DFT results

ordered Hf₀.₅Zr₀.₅O₂ [Pc], Al_Zr–Ta_Hf complex, polar orthorhombic phase, Hf and Zr in alternate (001) planes, charge +1, spin 1/2, about C1 symmetry, nucleus: Zr with 7 O at 2.04 to 2.30 Å, 3.67 Å from the atom with the most spin / DFT-HSE06 (remark: a lower, rearranged state exists) / spin density integrated over the atom's Voronoi cell -0.001 electrons / d contribution to the site's PAW-sphere spin magnetisation -0.001 electrons
a shorted capacitor of polar (Pca21) ZrO2 (001) between Ti-ended TiB2(0001) electrodes, 8 cation planes thick, AlB2-type TiB2 strained to fit the film, abrupt single-domain model, polarization counted from cubic fluorite / PBEsol with a finer k-mesh on r2SCAN+rVV10 geometries (remark: the same calculation in r2SCAN+rVV10 missed its lab check; includes any change in the interface's bonding) / electron barrier change ΔΦ_n upon polarization switching (away from the electrode minus toward it) 0.32 eV
BH₃* + Br* → BH₂* + HBr* on W(110) / harmonic transition-state theory on optB88-vdW//rev-vdW-DF2 (remark: the same calculation in rev-vdW-DF2 missed its lab check on barriers; a lower path, on which other bonds change too, may exist) / log10 of the forward rate constant in s⁻¹ at 200 °C, per site at unit coverages -13.8 / log10 of the forward rate constant in s⁻¹ at 300 °C, per site at unit coverages -8.8 / log10 of the forward rate constant in s⁻¹ at 400 °C, per site at unit coverages -5.4 / log₁₀(k_−1/s⁻¹), reverse step, per site with θ = 1 for each reacting adsorbate, T = 300 °C 8.5
borosilicate glass B-O scission by HF (aqueous, cluster model B(OH)₂-OSi(OH)₃), 6 added explicit waters, c(etchant) = 1 mol/L, associative path instead of the lowest path located / ωB97M-V/SMD//B3LYP-D4 (remark: this method missed its lab check) / ΔG‡ at 25 °C (maximum rise in G from the reactants or any prior minimum) 40.0 kJ mol⁻¹
Si(100)-(2×1), with one H on each dimer atom, then modified (H replaced by I: 3.4 per nm²), recoil ejection of SiI from the surface, kick along the outward normal to the group SiI as a whole, which has 3 Si-Si bonds to the surface and whose Si lies 2.27 Å below the highest atom, 1.18 nm² cell at 0 K / DFT-r2SCAN / mean d_Si-Si to the surface prior to the kick 2.37 Å / pre-kick Si-I bond length in the group 2.47 Å / net charge of the group from Bader analysis before the impulse -0.14 e
sapphire (Al₂O₃), Sc_Al defect, charge +1, spin 1/2, about C1 symmetry, nucleus: Al with 6 O at 1.84 to 1.97 Å, 1.92 Å from the atom with the most spin / r2SCAN on HSE06 geometries (remark: the sign means little, as η is near 1) / ²⁷Al nuclear quadrupole coupling constant (NQCC) 2.16 MHz
TaCl₅ adsorbed on Al-terminated Al₃Ta(110) precovered with 4.3 I per nm², periodic surface cell of 1.4 square nanometres / rev-vdW-DF2 / adsorbate net charge from Bader charge analysis -0.45 e / ΔWF on adsorption 0.15 eV / upper end of the adsorbate's harmonic vibrational spectrum 376 1/cm
zero-bias MIM junction of FE ZrO₂(001) (Pca2_1) with Mo(110) on both sides, thickness 8 cation planes, bcc Mo matched in-plane to the film, ideal abrupt single-domain model, P measured from the cubic fluorite reference, per outermost cation at the top interface 1/2 O taken out and 1/2 F put in, P directed at the top interface / r2SCAN+rVV10 (remark: not checked against measurements) / mid-film out-of-plane polarization as a fraction of the bulk value 103 %
α-quartz SiO₂, Ga_Si–Ga_Si complex, ground-state structure at each charge state q / DFT-HSE06 (remark: not checked against measurements) / transition level ε(-/0) measured from the VBM 1.47 eV / dε(0/-1)/dP, referenced to the VBM -46 meV/GPa / shift per unit pressure of the (0/-1) trap depth measured from the conduction band edge, E_C − E_T 151 meV/GPa
a free-standing (-111) film of 6 cation layers cut from monoclinic (P21/c) Hf0.5Zr0.5O2, Hf and Zr in alternate planes, bare, doped with 1 Y for Hf and 1 interstitial H per 44 Å² cell, dopants in the middle layers / LDA on r2SCAN+rVV10 geometries (remark: not checked against measurements) / Y solution energy with bixbyite Y₂O₃ and H₂O as sources and monoclinic HfO₂ as sink -0.230 eV per Y / doping-induced change in vacuum-level offset (absolute value) 0.17 eV
bond-breaking step that turns adsorbed Al(CH₃)Cl into adsorbed Al(CH₃) plus chlorine adatom on Al/Ru-terminated RuAl(110) / RPBE//rev-vdW-DF2 / energy barrier for the surface reaction from the adsorbed initial state 0.12 eV
rhombohedral TiBaO₃ [R3m], Wᵢ defect / DD-RSH-CAM (remark: a lower state may be missing; an unsure finite-size correction; the guest may have taken a host atom's site; this method missed its lab check on levels) / E_ZPL (electron capture, initial charge +6) 2.62 eV / reorganisation energy λ for electron capture by a centre of charge +6 1.67 eV / PL peak position for radiative electron capture by the +6 charge state 0.95 eV / emission FWHM at room temperature for electron capture in charge state +6 0.80 eV
ZnO (P63mc) with Ge on 2.08% of the Zn sites (8.8×10²⁰ cm⁻³), periodic array of neutral dopants, at the undoped r2SCAN lattice, site symmetry 3m, no spin-orbit coupling / HSE06 on r2SCAN geometries (remark: this method missed its lab check) / absorption-edge blueshift of the pristine host in the rigid-band approximation (RBA) at equivalent electron doping 1.632 eV / rigid-band conductivity effective mass of the pure host at the same free-electron density 0.494 mₑ / bare plasma energy for the same number of electrons in the rigid bands of the undoped host 2.22 eV
baddeleyite-type HfO₂, In_Hf–Cuᵢ complex, charge +1, spin 1/2, about C1 symmetry, nucleus: O with 1 Cu at 1.93 Å and 3 Hf at 2.15 to 2.21 Å, 1.93 Å from the atom with the most spin / r2SCAN on HSE06 geometries (remark: in a test radical the isotropic part was over 25% off the all-electron value) / a_iso(¹⁷O) -44.2 MHz / ¹⁷O dipolar hyperfine coupling T (A∥ = a_iso + 2T) -17.9 MHz
gas-phase reaction Zn(C2H5)2 → Zn(CH3CH) + C2H6 / RPBE//PBE0-D3(BJ) (remark: not checked against measurements) / molar reaction enthalpy at 298 K 214.7 kJ mol⁻¹
monoclinic Ga₂O₃, Zn_Ga defect, Ga sublattice position coordinated by 4 O atoms, mean separation 1.84 Å, total spin magnetization 2 μB (charge state +1), 1 μB (charge state 0), metastable state of the 0 defect / HISS (remark: such barriers missed their lab check, and real ones can be far lower) / ΔE_b for e⁻ capture (Marcus), initial charge state +1 1.38 eV
(10-10) face of β-Si₃N₄ (4.5 NH₂ + 4.5 NH per nm²) after adsorption of 4.5 HCl per nm², reaction HCl(g) → HCl(surface, split or whole), in-plane supercell area: 1.32 nm2 / rev-vdW-DF2//r2SCAN+rVV10 (remark: not checked against measurements) / avg. reaction energy, zero to current coverage -1.17 eV / interval-averaged reaction energy (coverage from 3.0/nm² to the current coverage) -0.99 eV
InAs (111)B (clean, 2x2 reconstruction), reaction SiH4(g) → SiH3* + H* (dissociative adsorption) at two atoms of one trimer (bare As and bare As), 1.92 nm² simulation cell / HSE06-D3(BJ)//r2SCAN+rVV10 (remark: r2SCAN+rVV10 missed its lab check on barriers; other bonds change too) / barrier for the reverse reaction 0.69 eV
amorphous indium silicon oxide (In:Si = 5:1 in atomic ratio) with interstitial hydrogen / HSE06 (relaxed in HSE06) (remark: a learned potential made the glass; not checked against measurements; the RPA puts such levels lower in energy) / σ[ε(+1/-1)] over sites (q = -1: hydride only) 0.14 eV
4H-SiC [P63mc], Sc on Si's site next to interstitial F, 4H polytype, charge -1, spin 1/2, on the quasi-cubic site of Si, about C1 symmetry, nucleus: Si with 4 C at 1.81 to 1.88 Å, 1.81 Å from the atom with the most spin / DD-PBE0 on HSE06 geometries (remark: this charge is never the stable one; the isotropic part lacks core polarization) / ²⁹Si isotropic hyperfine coupling constant 26.6 MHz / axial spin-dipolar term b of the ²⁹Si A-tensor (A∥ = a_iso + 2b) -1.87 MHz
m-HfO₂(001) on a-SiO₂, O vacancy with 2 Al in place of 2 Hf beside it (charge 0; 1.3 Å into the monoclinic HfO2 from the interface; nearest its centre are O at 2.1 Å, Al at 2.2 Å and Al at 2.3 Å) in a stack / PBEsol on HSE06 geometries (remark: atoms' shifts narrowly missed their lab check; one small model of the interface) / defect-induced initial-state O 1s core-level shift for one atom 3.7 Å from the defect center -0.09 eV / defect-induced initial-state Si 2p core-level shift for one atom 3.9 Å from the defect center -0.02 eV / defect-induced initial-state O 1s core-level shift for one atom 3.9 Å from the defect center -0.06 eV / defect-induced initial-state O 1s core-level shift for one atom 4.0 Å from the defect center 0.21 eV / defect-induced initial-state Hf 4f core-level shift for one atom 4.2 Å from the defect center 0.05 eV / defect-induced initial-state Hf 4f core-level shift for one atom 5.0 Å from the defect center 0.05 eV
O vacancy near the interface of a HfO₂ and SiO₂ bilayer on Si(110), HfO₂ outermost, 0.1 Å into the amorphous HfO2 from interface 2, the first interface of SiO2 with HfO2, at a site bonded to 2 Hf + 1 Si / HISS (remark: one site in one model; a nearby site is lower; a lower state of another sort isn't counted; a lower structure may be missing; the same calculation in HSE06 missed its lab check) / effective Hubbard correlation energy U of the defect at charge +1 0.56 eV
bare (10-10) surface of GaN, ordered monolayer of the thiol C6H6S (R-SH → RS* + H*, R = phenyl, H* on a surface anion), areal density 3.04 nm⁻², 1-molecule supercell / BEEF-vdW on rev-vdW-DF2 geometries (remark: this kind of calculation missed its lab check; such changes were mostly too negative) / coating-induced work function change Δφ from the vacuum level shift under flat-band conditions -0.15 eV
missing O atom near the interface of SiO₂ with 4H-SiC(1-100), at a depth of 2.0 Å in amorphous SiO₂ from interface 1, 2-fold coordinated by Si / TASK (remark: one site in one model; a nearby site is lower; a lower state of another sort isn't counted; the carrier is trapped on other atoms nearby; the same calculation in HSE06 missed its lab check) / effective Hubbard correlation energy U of the defect at charge 0 3.78 eV / effective Hubbard correlation energy U of the defect at charge -1 0.97 eV
PtSe₂ monolayer on a polar CuGaP₂Se₆ monolayer, (√3×√3)R30° on (1×1), polar layer strained to fit, with PtSe₂ on its Cu-free face and its dipole pointing away from that face / HSE06 on r2SCAN+rVV10 geometries (remark: not checked against measurements) / E_VBM referred to the vacuum level above, at Γ after zone folding into the supercell BZ -6.112 eV / layer 1 character of the valence-band maximum (bottom layer = 1) 0.00 % / layer 2 character of the valence-band maximum (bottom layer = 1) 100 % / energy of the conduction band bottom at the supercell zone center relative to the top-side vacuum -4.744 eV / layer 1 character of the conduction-band minimum (bottom layer = 1) 97 % / layer 2 character of the conduction-band minimum (bottom layer = 1) 3 %
amorphous In-Ga-Zn-O (In:Ga:Zn = 2:1:3), O atom (bonded to 3 In and 1 Zn; 3.37 Å from the defect) at an O vacancy (charge +2; the missing O was bonded to 2 In and 1 Zn; nearest metals In at 2.3 Å, In at 2.5 Å, Zn at 2.8 Å, Ga at 2.9 Å and Ga at 3.0 Å) / LAK on r2SCAN geometries (remark: such values missed their lab check; a learned potential made the glass) / ¹⁷O quadrupolar coupling constant C_Q -2.98 MHz
bilayer of PtSSe (S-Pt-Se from the bottom) in AbC BaC stacking, sites labeled bottom to top, uppercase for anions and lowercase for cations / rev-vdW-DF2 (remark: not checked against measurements) / absolute VBM position (referenced to the vacuum above) -5.104 eV / E_CBM w.r.t. the vacuum above the top surface -4.395 eV
amorphous In-Ga-Zn-O (In:Ga:Zn = 1:4:1), O atom (bonded to 1 In and 2 Ga; 2.88 Å from the defect) at an O vacancy holding one H (charge -1; as H on metal; the missing O was bonded to 1 In and 3 Ga; nearest metals Ga at 1.8 Å, Ga at 2.0 Å, In at 2.5 Å, Ga at 2.5 Å and Ga at 3.1 Å) / LAK on r2SCAN geometries (remark: such values missed their lab check; a learned potential made the glass; metals trap two of the electrons, and in HSE06 such forms are almost never as stable as charge +1) / ¹⁷O quadrupolar coupling constant C_Q 5.80 MHz
amorphous Al3O3N, reaction Al-O + H2 → Al-H + H-O of one molecule with one Al-O bond, at one 1.79 Å bond picked as typical, with the attacked Al bonded to 2 O and 2 N, and the leaving O to 3 Al at angles of 119° and 139° to the bond, at the transition state / r2SCAN+rVV10 (remark: a learned potential made the glass; other bonds change too; the attacked bond doesn't fully break) / distance between the attacked Al and the leaving O 2.04 Å / internuclear distance r between the target aluminum and the molecule's hydrogen atom that attacks it 2.01 Å / H(attacking)–H(transferred) distance 1.61 Å / interatomic distance between the departing O and the migrating H 0.99 Å
the aqueous cleavage of the Si-O bond of Si(OH)2-O in the ring Si(OH)2O(SiH2O)2 (a cluster model of strained SiO2) by F⁻ with NH4⁺, 3 further explicit waters, etchant at 1 mol/L, its parts already together, associative path / r2SCAN-D4/SMD//B3LYP-D4 (remark: this method missed its lab check) / ΔG‡ at 25 °C (maximum rise in G from the reactants or any prior minimum) 41.3 kJ mol⁻¹ / per-bond log10 TST rate (rate in s⁻¹) for 1 M preassociated etchant at T = 25 °C 5.6
V_O defect in the interface region of a-La₂O₃ on a-HfO₂, at a depth of 2.2 Å in amorphous HfO₂ from interface 2, 4-fold coordinated by Hf / HISS (remark: one site in one model; the glass itself may hold the carrier; the same calculation in HSE06 missed its lab check) / 0/-2 CTL referenced to the VBM of amorphous La₂O₃ 4.64 eV
Ta-site Li in amorphous TaC, site average / RPBE on r2SCAN geometries (remark: not checked against measurements; a learned potential made the glass) / substitutional defect formation energy (bulk Li and bulk Ta reservoirs) 1.41 eV